DFT results

UCu2Si2 (P4/nmm) was studied in PBEsol, where its density equals 9.203 g/cm³, its mean distance to the nearest neighbour equals 2.457 Å, its lattice constant a equals 3.997 Å, its lattice constant c equals 9.518 Å and its mean distance from the Si site to its first shell of neighbours equals 2.344 Å.
Within r2SCAN, orthorhombic Zr₄As₃O (Cmmm, no. 65) is found to have a density of 6.837 g/cm³, a mean distance to the nearest neighbour of 2.495 Å, a lattice constant a of 7.411 Å, a lattice constant b of 10.61 Å, a lattice constant c of 3.743 Å and a mean distance from the As site to its 6 nearest neighbours of 2.731 Å.
Within r2SCAN, tetragonal Pb₂MgSSe₂ (I4mm, no. 107) is found to have a density of 6.697 g/cm³, a mean distance to the nearest neighbour of 2.726 Å, a lattice constant a of 4.207 Å, a lattice constant c of 17.61 Å and a mean distance from the Mg site to its 6 nearest neighbours of 2.853 Å.
V2S3 (R-3c) was studied in r2SCAN, where its density equals 4.226 g/cm³, its mean distance to the nearest neighbour equals 2.332 Å, its lattice constant a equals 5.688 Å, its lattice constant c equals 16.67 Å and its mean distance from the S site to its 4 nearest neighbours equals 2.357 Å. When V2S3 (phase not stated) is measured, the density is 4.72 g/cm³ (294 K).
tetragonal FeRh₇ (I4/mmm, no. 139) was studied in PBEsol, where its density equals 12.12 g/cm³, its mean distance to the nearest neighbour equals 2.647 Å, its lattice constant a equals 3.765 Å, its lattice constant c equals 15.01 Å and its mean distance from the Rh site to its 12 nearest neighbours equals 2.661 Å.
beta-Mn-type Mo₃Al₂C (-1.5% equibiaxial strain in (110)) was studied in r2SCAN, where its density equals 7.414 g/cm³, its mean distance to the nearest neighbour equals 2.266 Å, its shortest distance from Mo to its first shell of neighbours equals 2.124 Å, its longest distance from Mo to its first shell of neighbours equals 2.163 Å and its strain normal to the (110) plane equals 1.339 %.
monoclinic Sr₃CuTiO₆ (C2/c, no. 15) was studied in PBEsol, where its density equals 5.273 g/cm³, its mean distance to the nearest neighbour equals 2.104 Å, its lattice constant a equals 9.135 Å, its lattice constant b equals 9.731 Å, its lattice constant c equals 6.679 Å and its β of the conventional cell equals 93.92 °.
Sr2MgO2I2 (C2/m) was studied in PBEsol, where its density equals 4.764 g/cm³, its mean distance to the nearest neighbour equals 2.409 Å, its lattice constant a equals 12.11 Å, its lattice constant b equals 4.087 Å, its lattice constant c equals 8.114 Å and its β of the conventional cell equals 122.6 °.